| Crystal | Space group | Theory | Lowest optical phonon at the zone centre (negative if imaginary) [cm⁻¹] |
|---|---|---|---|
| ordered Hg0.75Zn0.25S | I-42m | PBEsol | 29.23 |
| Ga4Al2P5Sb | P3m1 | r²SCAN | 43.11 |